DFT results

- O/Pd(111) with 3.8 O atoms nm⁻² adsorbed on the originally clean surface, lateral cell area of 0.79 nm²: r2SCAN+rVV10 (remark: from a provisional projection; its electronic state is in doubt; r2SCAN+rVV10's magnetism here may be an artefact) mean O-Pd ICOHP (added O bonded to 3 Pd, in an fcc hollow) -3.04 eV, mean O-Pd bond order ICOBI (added O bonded to 3 Pd, in an fcc hollow) 0.41
- Zr-doped wurtzite Al₀.₇₅Sc₀.₂₅N with Zr on 6.25% of cation sites and charge-compensating vacancies on 2.08% of cation sites, Al₃₂Sc₁₂Zr₃N₄₈ SQS (one configuration), (0001) film strained biaxially by +2%, homogeneous +P to -P or reverse switching through the layered hexagonal structure: DFT-r2SCAN (remark: the same calculation in r2SCAN+rVV10 missed its lab check; real films switch at far lower fields) intrinsic coercive field from the path's steepest slope (forward) 13.8 MV/cm, intrinsic coercive field from the path's steepest slope (backward) 13.0 MV/cm
- solid Ce2(OtBu)8, molecular solid crystallizing in P21/c, primitive cell containing 2 formula units: r2SCAN+rVV10//rev-vdW-DF2 (remark: the same calculation in rev-vdW-DF2 missed its lab check on differences between like compounds; melting and decomposition are ignored; a very soft mode may overstate the entropy and pressure) log10 of the vapor pressure in Pa (25 °C) -5.4, log10 of the vapor pressure in Pa (50 °C) -3.2, log10 of the vapor pressure in Pa (100 °C) 0.3, log10 of the vapor pressure in Pa (150 °C) 3.0, sublimation temperature at a vapor pressure of 1 Torr 405 K
- α-cristobalite SiO2(101) with 4.9 single silanols per nm², band of the Si-O stretch of OH bonded to Hf and Si (mixed with the Hf-O stretch of O bonded to Hf and La; one mode per cell) at the reacting site after the step La-O-H* + HfCl4 → La-O-HfCl3* + HCl (earlier: LaCp3 binds at O-H and loses Cp as CpH, then H2O replaces the grafted group's Cp with OH, releasing CpH (twice)), 1.6 nm² cell: rev-vdW-DF2 (remark: not checked against measurements; the product may have lower forms) infrared intensity (per cell, field normal to the surface) 39 km/mol
- metal-insulator-metal stack of monoclinic (001) HfO₂ with (111) TiN electrodes, O atom (bonded to 3 Hf at 2.02 to 2.20 Å; 2.4 Å from the defect's centre; 3.2 Å into the monoclinic HfO2(001) from the electrode's outer plane) at an O vacancy (0.9 Å outside the electrode's outer plane) in a stack: DFT-r2SCAN (remark: one small model of the interface) Bader charge of O (ground state) -1.35 e, gain of electrons on the atom with a core hole (in the bands within about 1 eV of the Fermi level) 0.00
- MgCp2 adsorbed on hydroxylated β-Ga2O3(010), with 5.8 terminal OH and 5.8 bridging OH per nm², associative (non-dissociative) adsorption at 0.73 nm⁻²: rev-vdW-DF2//r2SCAN+rVV10 (remark: not checked against measurements; partly dissociated, with a bond stretched by over 18%) adsorption energy (negative if bound) -1.44 eV
- monoclinic HfO₂, nearest-neighbor Si_Hf–W_Hf pair, charge +1, spin 1/2, about C1 symmetry, nucleus: O with 1 W at 1.91 Å and 2 Hf at 2.23 to 2.28 Å, 1.91 Å from the atom with the most spin: DFT-HSE06 principal ¹⁷O hyperfine value (smallest in size) 4.14 MHz, principal ¹⁷O hyperfine value (middle in size) -8.99 MHz, principal ¹⁷O hyperfine value (largest in size) 10.1 MHz, core-polarization part of the isotropic ¹⁷O hyperfine coupling 0.67 MHz
- reaction of adsorbed Ni(tmeda)Cl₂ with adsorbed AlH(CH₃)₂ to give adsorbed Ni(tmeda)Cl and adsorbed AlH(CH₃)₂Cl on Al-terminated Ni₂Al₃(10-11), tmeda: tetramethylethylenediamine: RPBE//rev-vdW-DF2 (remark: this method puts whole depositions too far uphill) reaction energy (each species adsorbed separately) -0.59 eV
- clean (100)-oriented TiN surface, C atom (in C4H10Ga; bonded to 3 H and C; one of 2 alike) of the adsorbed product of the step GaEt3 → GaEt2* + Et*, surface concentration Γ = 0.86 nm⁻²: r2SCAN ΔSCF on r2SCAN+rVV10 geometries (remark: not checked against measurements; the product may have lower forms; the hole is probably overscreened in this small cell; a charge-transfer final state, so the main line may lie higher) core-level C 1s binding-energy shift (relative to C bonded to 3 H and C in gaseous GaEt3, after adding the adsorbate-free surface's work function) -2.01 eV, final-state (screening) part of the C 1s shift (relative to C bonded to 3 H and C in gaseous GaEt3, after adding the adsorbate-free surface's work function) -1.52 eV
- beta-Si₃N₄, nearest-neighbor Mg_Si–Si_N pair, charge 0, spin 1/2, on the N site with 3 Si at a mean 1.73 Å, about Cs symmetry, nucleus: N with 3 Si at 1.72 to 1.76 Å, 1.76 Å from the atom with the most spin, mean of 2 alike: r2SCAN on HSE06 geometries (remark: in a test radical the isotropic part was over 25% off the all-electron value) isotropic ¹⁴N hyperfine coupling a 19.3 MHz, axial ¹⁴N hyperfine coupling b (A∥ = a + 2b) 2.42 MHz
- H_i in a-Sn-Zn-O (Sn:Zn = 1:2), site average: HSE06 (relaxed in HSE06) (remark: a learned potential made the glass; not checked against measurements; the RPA puts such levels lower in energy; some of its traps are shallow in r2SCAN, and may ionise in a larger cell) transition level below conduction band (+1/-1) -0.49 eV, transition level below conduction band (+1/-1, after any downhill hop at each charge) -0.51 eV, transition level below conduction band (+1/-1, counting only the hydride at -1) -0.82 eV
- encounter complex for gas-phase conversion of Hf(CH₃)Cl₃ and Al(CH₃)₃ into Hf(CH₃)₂Cl₂ and Al(CH₃)₂Cl by ligand exchange, S = 0: ωB97X-D3(BJ) C-Al Mayer bond order (additional bond between the two reactants) 0.74, total Hirshfeld charge on the first reactant's atoms -0.13 e